Q: What does r2SCAN+rVV10 give for the reaction W-O + H2 → W-H + H-O of one molecule with one W-O bond in amorphous WO3 (at one 1.83 Å bond picked as typical, with the attacked W bonded to 6 O, and the leaving O to 2 W at an angle of 112° to the bond, at the transition state) (remark: a learned potential made the glass; its cells are open ones, with large voids; reducing the cations instead may be far more favourable; the attacked bond doesn't fully break)?
A: The Bader effective charge of the W being attacked is 2.89 e, the Bader effective charge of the departing O atom is -1.15 e, the net atomic charge of the molecule's attacking H from Bader analysis is -0.28 e and the atoms-in-molecules (AIM) net charge of the transferred hydrogen is 0.43 e.

Task: estimate the PBEsol ΔSCF on r2SCAN geometries result for Be on In's site next to Si on In's site in zinc-blende InP (F-43m) (charge 0, atom: Si with 4 P at 2.30 to 2.31 Å, part of the defect) (remark: such values missed their lab check; one k-point can split like atoms by about 0.3 eV; the frozen core may make Si's shifts 10 to 20% too large).
Answer: Si 2p BE shift referenced to the silicon-on-indium defect with charge +1 -0.26 eV

Task: estimate the HSE06 on r2SCAN geometries result for rutile GeO2:Hf (P42/mnm) with Hf_Ge on 4.17% of Ge sites, 1.5×10²¹ cm⁻³ (neutral dopants in a periodic supercell, undoped r2SCAN lattice parameters, without SOC) (remark: not checked against measurements).
Answer: rms electron–defect scattering matrix element of the dopant multiplied by supercell volume Ω, for q = 0.73 Å⁻¹ at 1.54 eV from the conduction band edge 31 eV Å³

Task: estimate the ωB97M-V//ωB97X-D3(BJ) result for the gas-phase protolysis MoCp2Cl2 + HI → MoCpCl2I + CpH (remark: this method missed its lab check on activation energies).
Answer: ΔHTS (298 K, singlet, step 1 of 2, vs. separated reactants) 105.3 kJ/mol